Calculated properties

Task: estimate the PET-OMat-S (machine-learned potential) result for Cr3NbTi2N6 in P3m1.
Answer: formation energy -0.97 eV/atom

Q: What does WC give for AlAs in Cmcm?
A: The density of states within about 0.2 eV of the Fermi level is 0.416 states/eV per atom.

Task: estimate the HSE06 result for Co3NiSe4S4 in C2/m.
Answer: density of states within about 0.4 eV of the Fermi level 0.342 states/eV per atom

Q: What does r²SCAN+rVV10 give for HfNbZn6 in P4/mmm?
A: The volume is 15.2 Å³/atom.

Task: estimate the r2SCAN result for rock-salt TiC in Fm-3m.
Answer: density of states within about 0.2 eV of the Fermi level 0.127 states/eV per atom

Task: estimate the MACE-MPA-0 (machine-learned potential) result for Pt2Co2GeSi3 in Pm.
Answer: bulk modulus 177 GPa

Task: estimate the PBEsol result for ScPtCuAl in F-43m (remark: without LO-TO splitting).
Answer: highest zone-center phonon 285 cm-1

Q: What does r2SCAN give for Ba4CaTe5 in R-3m (+1.5% biaxial strain in the (0001) plane)?
A: The energy relative to the unstrained cell is 2.708 meV/atom and the mean in-plane stress, positive in tension is 0.728 GPa.

Task: estimate the PBEsol result for BeCd2Te3 in Cmc21.
Answer: volume 29.5 Å³/atom

Task: estimate the BEEF-vdW result for Hg3Zn4Te7 in R3m ((0001)-plane biaxial strain: -3%).
Answer: energy relative to the unstrained cell 13.47 meV/atom and mean in-plane stress, positive in tension -2.183 GPa

Task: estimate the r2SCAN result for Mg2Be4Se3Te3 in P3m1 (on the lattice of Cd2Be4Se3Te3).
Answer: hole mass (harmonic mean over directions) 0.481 m_e

Q: What does PET-OMat-S (machine-learned potential) give for Ga8N4P2SbAs in Cm?
A: The lowest optical phonon at the zone centre (negative if imaginary) is 17.08 cm⁻¹.